Computed values

ordered Zr0.5Ti0.5Te2 (space group P2/m), neutral Zr antisite on the Ti site, 24-atom supercell, referenced to the pure elements | optB88-vdW (remark: doubtful: it includes the strain energy of another functional's geometry) | defect formation energy: -0.56 eV
HfGeO4 (space group P4/nbm), (100) surface plane, t_film = 10.2 Å | r²SCAN+D3(BJ)-ATM | surface energy: 1.28 J/m²